Simulation summary

HSE06+BSE predicts that CS2 in Cmce has a lowest direct exciton binding energy of 2.996 eV and an energy of the lowest optically active exciton of 3.355 eV. DFT-PBEsol gives Y4AuZn in P4/mmm a D(E) averaged from about 0.2 eV below to about 0.2 eV above EF of 1.521 states/eV per atom. DFT-PBEsol gives Li2CdPbO4 in Imma (Imma ordering, 46% unlike pairs) a ΔEf of -1.38 eV/atom. r2SCAN+D3(BJ) predicts that ordered PtS0.2Se1.6Te0.2 in P3m1 ((0001)-plane biaxial strain: -1%) (remark: doubtful) has a D(E) averaged from about 0.4 eV below to about 0.4 eV above EF of 0.247 states/eV per atom. DFT-HSE06 gives an isolated sheet of CdGe5O6 (remark: doubtful) an E_vac − E_VBM of 5.36 eV. DFT-r2SCAN predicts that MnRu2Ga in R-3m ((10-10)-plane biaxial strain: -1.5%) has a volume per atom of 13.0 Å³/atom. DFT (LDA) gives Bi2AsSeCl in I-4m2 (2 GPa) a D(E) averaged from about 0.2 eV below to about 0.2 eV above EF of 0.149 states/eV per atom. DFT-PBEsol predicts that PdCoCu4 in Pmmm has a volume per atom of 11.8 Å³/atom. HSE06+D3(BJ) gives Zr3Se5Te in R3 ((0001)-plane biaxial strain: -4.5%) a D(E) averaged from about 0.2 eV below to about 0.2 eV above EF of 0.042 states/eV per atom. PET-OMat-S (machine-learned potential) gives NpSe in Fm-3m a volume per atom of 24.5 Å³/atom. DFT-r2SCAN predicts that MnBPb in P2_1/m (moments aligned ↑↑↓↓) (remark: doubtful) has an energy relative to the solution from a ferromagnetic initial guess of 66.39 meV per Mn atom. DD-r2SCANH predicts that NaSnCl3 in Cm has a calculated minimum direct band gap of 5.292 eV.